- Hf4N3 (I4/mmm): PET-MAD-S 1.6 (machine-learned potential) ΔEf -1.69 eV per atom
- orthorhombic barium dibromide (Pnma), neutral native Ba interstitial, 24-atom supercell, Br-rich conditions: TPSS (remark: doubtful: it includes the strain energy of another functional's geometry) formation energy 9.94 eV
- hexagonal diamond elemental tin, (10-10)-oriented surface, H-terminated 11.9 Å slab: PBEsol electron affinity 4.16 eV
- Sc3Al2N5 (C2/m), (100) surface, 6.9 Å film: PBE ionization potential (IP) 4.51 eV